Computed values

Calculations on InGaS2 (space group R3m) with r2SCAN+D4 yield an electron effective mass m* of 0.19 mₑ.